Computed values

Crystal; Symmetry; System; Functional; Remark; Result
TaRuCu2Pt2; Imm2; -; r2SCAN; -; "density of states N(E) averaged over approximately E_F ± 0.4 eV 0.749 states/eV per atom; highest Gamma-point phonon wavenumber of the calculated cell 378.8 cm-1"
SrAg3Ga2; P-1; -; SOGGA; -; density of states N(E) averaged over approximately E_F ± 0.4 eV 0.442 states/eV per atom
Cr3Si-type Nb3Si; -; Ru incorporated on the Nb sublattice (Ru_Nb), 1 out of 24; SG4; -; density of states N(E) averaged over approximately E_F ± 0.4 eV 0.963 states/eV per atom
Hf5ZrB3N2; P1; -; MS-B86bl; -; density of states N(E) averaged over approximately E_F ± 0.4 eV 0.369 states/eV per atom
La2RuPd; Fm-3m; neutral Ru antisite on the La site (Ru_La), calculated in a cell of 32 atoms; r2SCAN+SOC; -; density of states N(E) averaged over approximately E_F ± 0.4 eV 0.640 states/eV per atom
Y4SiSe3; I4/mmm; -; PBEsol; -; density of states N(E) averaged over approximately E_F ± 0.4 eV 0.342 states/eV per atom
PdNb2S6; C2/m; Br substituting for S (site 2 of 3), 1 in 18; HSE06+D3(BJ); -; density of states N(E) averaged over approximately E_F ± 0.4 eV 0.117 states/eV per atom
Y3Au2Al7; R-3m; Li incorporated on the Au sublattice (Li_Au), 25% Li-doped; SCAN; -; density of states N(E) averaged over approximately E_F ± 0.4 eV 0.356 states/eV per atom
Nb2Mn3Rh; P63/mmc; -; PBEsol; -; density of states N(E) averaged over approximately E_F ± 0.4 eV 1.102 states/eV per atom
Sc4Rh2AuCu; R-3m; -; EV93; -; density of states N(E) averaged over approximately E_F ± 0.4 eV 0.642 states/eV per atom
YZn2Al2; I4/mmm; neutral Ne in an interstitial position (Ne_i), calculated in a cell of 25 atoms; PBEsol; -; density of states N(E) averaged over approximately E_F ± 0.4 eV 0.275 states/eV per atom
Pd2AgCuIn; R3m; neutral Ag vacancy, 35-atom cell; PBEsol; -; density of states N(E) averaged over approximately E_F ± 0.4 eV 0.553 states/eV per atom
Si2CGe; Cm; Ga incorporated on the Si sublattice (Ga_Si) (site 4 of 6), 16.7% Ga-doped; LAK; -; density of states N(E) averaged over approximately E_F ± 0.4 eV 0.121 states/eV per atom
WPt6Zn; P4/mmm; neutral W vacancy (V_W), calculated in a cell of 32 atoms; r2SCAN+SOC; -; density of states N(E) averaged over approximately E_F ± 0.4 eV 0.580 states/eV per atom
LaNiN; P42/mmc; -; N12-SX; -; density of states N(E) averaged over approximately E_F ± 0.4 eV 0.185 states/eV per atom
Mg9LaSc2; C2/m; neutral Sc vacancy (V_Sc), calculated in a cell of 36 atoms; BEEF-vdW; -; density of states N(E) averaged over approximately E_F ± 0.4 eV 0.876 states/eV per atom
Hf4Pd; I4/mmm; Zr incorporated on the Hf sublattice (Zr_Hf) (13-fold site), 1 out of 20; r2SCAN; -; density of states N(E) averaged over approximately E_F ± 0.4 eV 0.949 states/eV per atom
Sr2PtZn7; P-4m2; -; r2SCAN; -; density of states N(E) averaged over approximately E_F ± 0.4 eV 0.444 states/eV per atom
NiAu7; Fm-3m; neutral interstitial Au (Au_i), calculated in a cell of 32 atoms; PBEsol; doubtful: the average over energy may be far from the value at the Fermi level itself, and can even change the other way; density of states N(E) averaged over approximately E_F ± 0.4 eV 0.459 states/eV per atom
La5Si2Sb; Fmmm; Ge incorporated on the Si sublattice (Ge_Si), 1 out of 8; HSE06; doubtful: this method may have relaxed the cell to another structure than the given one; density of states N(E) averaged over approximately E_F ± 0.4 eV 0.950 states/eV per atom
Cu6Zn5Ge; P2/m; Co incorporated on the Cu sublattice (Co_Cu) (next to 4 Cu, 2 Ge and 6 Zn), 1 out of 12; LDA; doubtful: the cells may differ in a second way, such as a distortion that only some of them made, so their differences needn't come from the stated change; density of states N(E) averaged over approximately E_F ± 0.4 eV 0.282 states/eV per atom
La2Pd3AlSi4; P-4m2; -; r2SCAN; -; density of states N(E) averaged over approximately E_F ± 0.4 eV 0.316 states/eV per atom
Nb4InSiC2; P-6m2; neutral Nb-on-In antisite, 32-atom cell; mBEEF; -; density of states N(E) averaged over approximately E_F ± 0.4 eV 0.428 states/eV per atom
Sc6RhTe2; P31m; neutral Rh antisite on the Sc site (Rh_Sc) (14-fold site), calculated in a cell of 27 atoms; r2SCAN+SOC; -; density of states N(E) averaged over approximately E_F ± 0.4 eV 0.841 states/eV per atom